DFT results

With optB88-vdW//rev-vdW-DF2, we obtain for *CH3CH2I → *CH2CH2I + *H on PF3*-precovered Ru(0001), 2.9 PF3* nm⁻² (slab cell with a surface area of 1.02 nm²) (remark: the same calculation in rev-vdW-DF2 missed its lab check on clean surfaces' barriers) an energy barrier for the surface reaction from the adsorbed initial state of 1.04 eV.

Calculations on the reaction Ir(acac)(CO)2* → Ir(CO)2* + acac* on Ir(111) precovered with 6.2 CH3 per nm² (1.61 nm² cell, acac: acetylacetonate) with r2SCAN+rVV10//rev-vdW-DF2 (remark: the same calculation in rev-vdW-DF2 missed its lab check on clean surfaces' barriers; DFT didn't follow the whole path) yield an energy barrier for the surface reaction from the adsorbed initial state of 1.85 eV, a transition-state energy relative to the gas-phase reactant of -0.51 eV and a transition-state destabilisation relative to the clean surface, both energies referenced to the gas (positive = less stable) of 1.89 eV.